{"formula": "orthorhombic CoRuWSi3", "sg": "Pmm2", "xc": "DFT (PBEsol)", "electronic density of states near the Fermi level (within about 0.2 eV) [states/eV per atom]": 0.429}
{"formula": "TiVSi", "sg": "P4/nmm", "xc": "DFT (r2SCAN)", "electronic density of states near the Fermi level (within about 0.2 eV) [states/eV per atom]": 0.535}
{"formula": "tetragonal Sc2Sr2O5", "sg": "P4/mmm", "xc": "SevenNet-0 (machine-learned potential)", "heat of formation [eV/atom]": -3.19}
{"formula": "cubic Ga5Tb3O12", "sg": "Ia-3d", "xc": "r²SCANh", "net spin moment [Bohr magnetons per atom]": 0.90}
{"formula": "monoclinic PdPtSi2", "sg": "P21/m", "xc": "MACE-MPA-0 (machine-learned potential)", "remark": "without LO-TO splitting", "highest phonon wavenumber at q = 0 (without LO–TO splitting) [cm⁻¹]": 349}
{"formula": "triclinic calcium carbide", "sg": "P-1", "case": "started as P-1 (form 2)", "xc": "PET-MAD-S 1.6 (machine-learned potential)", "remark": "doubtful", "heat of formation [eV/atom]": -0.21, "observed": "CaC2 (C11, I4/mmm): formation enthalpy -59.8 kJ/mol (298 K)"}
{"formula": "rhombohedral InSc2Te", "sg": "R-3m", "xc": "HSEsol", "softest optical mode frequency at q = 0 (negative if unstable) [cm⁻¹]": 105.5}
{"formula": "36H-silicon carbide", "case": "+1% biaxial strain in the (0001) plane", "xc": "DFT (PBEsol)", "lattice strain Δd/d0 of the (0001) planes [%]": -0.210}
{"formula": "Au3In2", "sg": "Fddd", "xc": "DFT (r2SCAN)", "unit cell dimension a [Å]": 4.016, "cell length b [Å]": 9.616, "length of lattice vector c [Å]": 22.09, "D_calc [g/cm³]": 12.78, "mean nearest-neighbour distance [Å]": 2.789}
{"formula": "tetragonal Hf6Ta", "sg": "I4/mmm", "xc": "hybrid DFT (HSE06)", "remark": "doubtful", "electronic density of states near the Fermi level (within about 0.2 eV) [states/eV per atom]": 1.123}
{"formula": "trigonal SnNbHfS6", "sg": "P-31c", "xc": "SCAN+rVV10", "remark": "doubtful: it includes the strain energy of another functional's geometry", "energy relative to the P312 ordering [meV per atom]": 0.898}
{"formula": "orthorhombic NbBi3O7", "sg": "C2221", "case": "+0.8% biaxial strain in the (010) plane", "xc": "DFT (r2SCAN)", "me* [m₀]": 0.65}
{"formula": "trigonal W3NbSe5Te3", "sg": "P3m1", "xc": "r²SCAN+D3(BJ)", "electronic density of states near the Fermi level (within about 0.4 eV) [states/eV per atom]": 0.241}
{"formula": "trigonal SnSb2O6", "sg": "P-31m", "xc": "DFT (PBEsol)", "softest optical mode frequency at q = 0 (negative if unstable) [cm⁻¹]": 79.25, "⟨ε∞⟩": 5.338, "mean long-wavelength refractive index": 2.310}
{"formula": "orthorhombic ZrGa2O5", "sg": "Cmcm", "xc": "DFT (PBEsol)", "average volume per atom [Å³/atom]": 12.1}
{"formula": "hexagonal Ni3PtGe2", "sg": "P-6m2", "xc": "DFT (r2SCAN)", "heat of formation [eV/atom]": -0.19}
{"formula": "trigonal manganese selenide", "sg": "P-3m1", "case": "+1% biaxial strain in the (0001) plane", "xc": "HSE06+BSE", "reflectance R at λ = 589 nm [%]": 20.82, "n(589 nm)": 2.678, "observed": "unstrained MnSe (Fm-3m): refractive index 3.12 (at 589 nm)"}
{"formula": "Hg3PI3", "sg": "Pm", "xc": "hybrid DFT (HSE06)", "calculated band-gap energy [eV]": 1.56}
{"formula": "trigonal MnPbBa2O6", "sg": "P-3m1", "case": "spins parallel", "xc": "optPBE-vdW", "net spin moment [Bohr magnetons per atom]": 0.30}
{"formula": "Ti3GeO", "sg": "Pm-3m", "xc": "hybrid DFT (HSE06)", "calculated band-gap energy [eV]": 0.00}
{"formula": "cubic InCuNi2", "sg": "Fm-3m", "xc": "hybrid DFT (HSE06)", "remark": "doubtful: the cell is unstable against strain in DFT", "elastic tensor component C11 [GPa]": 129.7, "elastic tensor component C12 [GPa]": 156.1, "elastic tensor component C44 [GPa]": 90.21}
{"formula": "tetragonal holmium monoselenide", "sg": "I4/mmm", "case": "+3% uniaxial strain along [100], other dimensions held", "xc": "PET-OMat-S (machine-learned potential)", "strain energy per atom [meV per atom]": 6.316, "tension-positive uniaxial stress [GPa]": 2.839}
{"formula": "tetragonal oxygen", "sg": "P42/mnm", "case": "at 4 GPa", "xc": "M06-SX", "maximum spin magnetic moment on a single atom [Bohr magnetons]": 0.851}
{"formula": "Sn3Zn3Se5Te", "sg": "P3m1", "xc": "DFT (PBEsol)", "average volume per atom [Å³/atom]": 22.8}